Simulation summary

amorphous In-Ga-Zn oxide (In:Ga:Zn = 2:1:2), O atom (of a hydroxyl; neighbours Zn at 2.03 Å (which has 5 O), Zn at 2.10 Å (4 O), In at 2.23 Å (5 O); H at 0.976 Å; 0.98 Å from the defect) at interstitial H (charge +1; as a hydroxyl; nearest metals Zn at 2.5 Å, Zn at 2.6 Å, In at 2.8 Å, Zn at 2.9 Å and Zn at 3.0 Å) / LAK on r²SCAN geometries (remark: such values missed their lab check; a learned potential made the glass) / quadrupole coupling C_Q of ¹⁷O: -6.35 MHz / field-gradient asymmetry η: 0.31
Mo(CO)2(NO)* → Mo(CO)2* + NO* on Mo(321) / rev-vdW-DF2 (remark: this method missed its lab check; the saddle has no imaginary mode on a rigid slab) / activation barrier from the adsorbed reactant: 0.73 eV
near-interfacial V_O in an amorphous Al2O3/In3GaZn2O8 bilayer, both layers amorphous, 1.1 Å into the amorphous In3GaZn2O8 from interface 1, at a site bonded to 1 Ga + 1 In + 1 Zn / TASK (remark: one site in one model; a metastable level in HSE06; the glass itself may hold the carrier; includes a wider rearrangement of the stack; not converged with the cell's size; the same calculation in HSE06 missed its lab check) / transition level above valence band of amorphous In3GaZn2O8 (+1/0): 2.02 eV
gaseous Te(iPr), name: isopropyltellurium / ωB97M-V//ωB97X-D3(BJ) / Te 5p share of the extra electron's orbital in the relaxed anion: 96 % / root-mean-square radius of the extra electron's orbital in the relaxed anion: 1.8 Å
a-InGaZnO4 (cooling rate 270 K/ps), H atom (of a hydroxyl; nearest O at 0.975 and 1.99 Å; its O has Ga at 2.01 Å (which has 4 O), Zn at 2.09 Å (5 O), In at 2.23 Å (5 O)) at an O vacancy holding two H (charge +2; as one H on metal and a hydroxyl; the missing O was bonded to 2 In, 1 Ga and 1 Zn; nearest metals Ga at 1.7 Å, Zn at 2.2 Å, In at 2.3 Å, In at 2.3 Å and In at 3.7 Å) / LAK on r²SCAN geometries (remark: such values missed their lab check, which had only other elements; a learned potential made the glass) / quadrupole coupling C_Q of ²H: 0.267 MHz / field-gradient asymmetry η: 0.01
alpha-GaN, Na_Ga, net spin 2 μB at charge 0 and 1 μB at charge -1 / DFT-r2SCAN (remark: such energies were too low in their lab check) / vertical emission energy if radiative (electron capture at charge 0): 1.64 eV / vertical photoionization energy (electron release from charge -1): 2.14 eV / vertical emission energy if radiative (hole capture at charge -1): 0.23 eV / vertical photoionization energy (hole release from charge 0): 0.73 eV
Al(CH3)* dissociation into Al* and CH3* on Rh(111) / harmonic transition-state theory on r²SCAN+rVV10//rev-vdW-DF2 (remark: the same calculation in rev-vdW-DF2 missed its lab check on barriers; the slab's lower magnetic state isn't used) / log10 of the forward rate constant in s⁻¹ (200 °C): 1.7 / log10 of the forward rate constant in s⁻¹ (300 °C): 3.4 / log10 of the forward rate constant in s⁻¹ (400 °C): 4.6 / log10 of the backward rate constant in s⁻¹ (300 °C, per site at unit coverages): 8.8
the gas-phase reaction Sn(NH2)4 → Sn(NH2)3 + NH2 / a collision-limit estimate on CCSD(T)//PBE0-D3(BJ) (remark: not checked against measurements) / log10 of an upper bound on the high-pressure rate constant in s⁻¹ (200 °C): -15.4 / log10 of an upper bound on the high-pressure rate constant in s⁻¹ (300 °C): -9.5 / log10 of an upper bound on the high-pressure rate constant in s⁻¹ (400 °C): -5.3
neutral Kr atom interacting with a neutral Ir atom in vacuum, lowest electronic state found, relative to the separate atoms / scalar-relativistic Hartree-Fock (remark: not checked against measurements) / interaction energy (0.35 Å apart): 9444.7 eV / interaction energy (0.4 Å apart): 6499.2 eV / interaction energy (0.45 Å apart): 4585.5 eV / interaction energy (0.5 Å apart): 3262.7 eV / interaction energy (0.6 Å apart): 1719.0 eV / interaction energy (0.7 Å apart): 983.3 eV
the gas-phase reaction MoCl5 + Si(OCH3)(OSiH3)3 → Mo(OSi(OSiH3)3)Cl4 + CH3Cl, second reactant: a molecular model of a methoxy group; surface modeled: silica / ωB97X-D3(BJ) / activation entropy at 298 K and 1 bar (from separated reactants, doublet path): -232.0 J/(mol K) / zero-point contribution to the activation enthalpy (from separated reactants, doublet path): -2.2 kJ/mol
CH2CO adsorbed on Ru(10-15) / optB88-vdW//rev-vdW-DF2 (remark: the same calculation in rev-vdW-DF2 missed its lab check on binding energies) / harmonic free energy of adsorption at 10 Pa (200 °C): -0.90 eV / harmonic free energy of adsorption at 10 Pa (300 °C): -0.62 eV / harmonic free energy of adsorption at 10 Pa (400 °C): -0.35 eV
V_O with 2 added F near the a-HfO2/a-InGaZn4O7 interface, 2.7 Å into the amorphous InGaZn4O7 from interface 1 / DFT-HSE06 (remark: one site in one model; includes a wider rearrangement of the stack; a lower structure may be missing; not checked against measurements) / binding energy (positive if bound) relative to 2 separate atoms of interstitial F 6.1 Å into the amorphous InGaZn4O7 (Fermi level at the VBM of amorphous InGaZn4O7): 2.05 eV / binding energy (positive if bound) relative to 2 separate atoms of interstitial F 6.1 Å into the amorphous InGaZn4O7 (Fermi level at mid-gap of amorphous InGaZn4O7): 2.05 eV / binding energy (positive if bound) relative to 2 separate atoms of interstitial F 6.1 Å into the amorphous InGaZn4O7 (Fermi level at the CBM of amorphous InGaZn4O7): 2.05 eV
gas-phase dissociation IrCp(C2Me2)⁺ → IrCp + MeC≡CMe⁺, C2Me2: 2-butyne / ωB97M-V//ωB97X-D3(BJ) (remark: not checked against measurements) / dissociation energy at 0 K: 6.27 eV
gaseous HfBr2⁺, doublet, cation of: hafnium dibromide / ωB97X-D3(BJ) / Hirshfeld charge on the Hf atom: 0.94 e / Hirshfeld charge on each Br atom: 0.03 e / Hirshfeld spin population on the Hf atom: 0.97 / Hirshfeld spin population on each Br atom: 0.01
gas-phase dissociative ionization e⁻ + SiMe3(iBu) → SiMe3⁺ + iBu + 2 e⁻ / r²SCAN-D4//ωB97X-D3(BJ) (remark: not checked against measurements) / thermochemical threshold energy at 0 K: 9.73 eV
bare GaAs(110) surface, Hf atom (in Cl3Hf; bonded to 3 Cl, and to As of the surface) of the adsorbed product of the step HfCl4 → HfCl3* + Cl*, coverage 0.74 per nm² / r²SCAN on r²SCAN+rVV10 geometries (remark: the product may have lower forms; less sure, as electrons probably drifted into a level that the hole pulls down) / Bader charge of Hf (with the core hole, counting its charge): 1.96 e / adsorbate's gain of Bader electrons with the core hole (which overstates the charge transfer): 0.70
clean ZrSi(001) surface (CrB-type structure), primitive surface cell / DFT-r2SCAN / relaxation of the top interlayer spacing (negative if it contracts): -2.4 %
HfSiO4 [No. 141], Ge_Hf, charge -1, spin 1/2, about C2v symmetry, nucleus: O with 1 Si at 1.60 Å and 1 Hf at 2.01 Å, 2.64 Å from the atom with the most spin, mean of 2 alike / DFT-HSE06 (remark: this charge is never the stable one) / principal ¹⁷O hyperfine value (smallest in size): -5.88 MHz / principal ¹⁷O hyperfine value (middle in size): -5.88 MHz / principal ¹⁷O hyperfine value (largest in size): -18.5 MHz / core-polarization part of the isotropic ¹⁷O hyperfine coupling: 3.08 MHz
H-covered Si(001)-2×1, reaction GeCl2(g) + H* → GeHCl2* (insertion in a surface bond) at a surface Ge atom next to Ge, 2.36 nm² cell / r²SCAN+rVV10 (remark: not checked against measurements) / activation barrier (from the adsorbed state): 1.13 eV / transition-state energy (relative to the separated reactants): 0.47 eV / reverse barrier: 1.62 eV / overall barrier (largest rise from any state to a later one): 1.13 eV
amorphous SiO2 surface with OH at an areal density of 4.1 nm⁻², surface O atom (bonded to Si, and to Hf of the adsorbate; accepting an H bond from O; 0.6 Å below the adsorbate-free surface's top heavy atom) beside the adsorbed product of the step O-H* + O-Hf(NEtMe)3* → (O)2Hf(NEtMe)2* + HNEtMe (earlier: Hf(NEtMe)4 binds at O-H and loses NEtMe as HNEtMe), coverage 0.69 per nm² / r²SCAN on r²SCAN+rVV10 geometries (remark: one small patch, and a learned potential made the glass; the surface is metastable, as it has a lower form; the product may have lower forms) / Bader charge of O (ground state): -1.51 e / Bader charge of O (with the core hole, counting its charge): -0.85 e
the gas-phase dissociative ionization e⁻ + CHBrI → CHI⁺ + Br + 2 e⁻ / PBE0-D3(BJ)//ωB97X-D3(BJ) (remark: not checked against measurements) / thermochemical threshold energy at 0 K: 11.80 eV
SiCl4 on clean Ge(111)-(2×2) with adatoms and rest atoms, coverage 0.60 per nm², intact / r²SCAN+rVV10 (remark: at best metastable, as a reacted form is lower in r2SCAN+rVV10) / deformation energy of the surface: 0.00 eV / deformation energy of the adsorbate: 0.00 eV / interaction energy of the deformed adsorbate and surface: -0.48 eV / nonlocal dispersion term of the adsorption energy: -0.32 eV / zero-point energy change on adsorption: 0.01 eV / highest harmonic wavenumber of the adsorbate: 613 cm-1
Si adatom on Ni/Si-terminated fluorite NiSi2(110), ideal cut / RPBE (remark: the same calculation in r2SCAN missed its lab check on pure metals' adatoms; this ideal face wouldn't be stable in equilibrium) / migration barrier (along [-110]): 0.70 eV / migration barrier counted from the lowest metastable state on its path (along [-110]): 0.05 eV / migration barrier (across [-110]): 0.82 eV
polar orthorhombic Hf0.5Zr0.5O2 whose cation sites are 6.25% Ga and 6.25% Sc, with 3.12% of the O sites vacant to compensate, stress-free, one quasi-random Hf14Zr14Ga2Sc2O62 cell / DFT-r2SCAN (remark: not checked against measurements; a more distorted form of the stress-free polar phase is lower) / Hill bulk modulus: 189 GPa / Hill shear modulus: 87 GPa
reaction Hacac* → acac* + H* on Al/Ir-terminated IrAl(110), Hacac: acetylacetone (enol), acac: acetylacetonate / optB88-vdW//rev-vdW-DF2 (remark: not checked against measurements) / reaction energy (each species adsorbed separately): -0.51 eV
Cu(111) (one adatom), reaction Cu* + HBr(g) + PMe3(g) → CuBr(PMe3)(g) + 0.5 H2(g) at the added Cu atom (originally bonded to 3 Cu), 1.37 nm² cell / rev-vdW-DF2//r²SCAN+rVV10 (remark: not checked against measurements) / overall reaction energy per atom removed: -1.29 eV
clean m-HfO2(001), Cl atom (in Cl3Ti; bonded to Ti) of reacted TiCl4 (split into Cl3Ti (on Hf and O) and Cl (on Hf)), coverage 0.95 per nm² / PBEsol ΔSCF on r²SCAN+rVV10 geometries (remark: not checked against measurements; the surface is metastable, as it has a lower form; other products may be lower) / core-level Cl 2p3/2 binding-energy shift (relative to Cl bonded to Ti in gaseous TiCl4): -1.63 eV
gas-phase reaction Ta(NtBu)(NEtMe)3 + SiH4 → Ta(NtBu)H(NEtMe)2 + SiH3(NEtMe) / ωB97M-V//PBE0-D3(BJ) (remark: not checked against measurements; the saddle lies below the separated products) / activation enthalpy at 298 K (one step, from separated reactants): 41.4 kJ/mol / Gibbs energy of activation at 298 K and 1 bar (one step, from separated reactants): 94 kJ/mol / Gibbs energy of activation at 500 K and 1 bar (one step, from separated reactants): 130 kJ/mol / Gibbs energy of activation at 700 K and 1 bar (one step, from separated reactants): 165 kJ/mol
bare (0001)-oriented α-Al2O3 substrate, ordered monolayer of the alcohol C8H18O (R-OH → RO* + H*, R = octyl, H* on a surface anion), 5.11 molecules per nm², 1 per cell / r²SCAN+rVV10 on rev-vdW-DF2 geometries (remark: not checked against measurements) / reaction energy per molecule (from the uncoated surface and the gas, negative if favourable): -2.29 eV
alpha-GeSe [Pnma], interstitial Ni / r²SCAN+rVV10 (remark: this charge state isn't settled) / Bader charge of the Ni atom (defect charge +2): 0.38 e
gaseous CH3Cl⁺, doublet, cation of: chloromethane / ωB97X-D3(BJ) / Hirshfeld charge on the C atom: 0.04 e / least positive Hirshfeld charge on one H atom: 0.13 e / most positive Hirshfeld charge on one H atom: 0.15 e / Hirshfeld charge on the Cl atom: 0.56 e / Hirshfeld spin population on the C atom: 0.10 / lowest Hirshfeld spin population on one H atom: 0.01
otherwise bromine-terminated Si(001) 2x1 surface, reaction SiH3CH3(g) → SiH2CH3* + H* (dissociative adsorption) at the two atoms of one dimer (bare Si and bare Si), 2.36 nm² cell / transition-state theory on HSE06-D3(BJ)//r²SCAN+rVV10 (remark: r2SCAN+rVV10 missed its lab check on barriers) / log10 of the rate of crossing the barrier in s⁻¹ (from the gas at 1 Torr, per free site, 600 °C): 4.7 / log10 of the rate of crossing the barrier in s⁻¹ (from the gas at 1 Torr, per free site, 800 °C): 4.2 / log10 of the rate of crossing the barrier in s⁻¹ (from the gas at 1 Torr, per free site, 1000 °C): 3.9 / log10 of the rate constant of crossing the barrier in s⁻¹ (from the adsorbed state, 400 °C): 10.5 / log10 of the rate constant of crossing the barrier in s⁻¹ (from the adsorbed state, 600 °C): 11.0 / log10 of the rate constant of crossing the barrier in s⁻¹ (from the adsorbed state, 800 °C): 11.3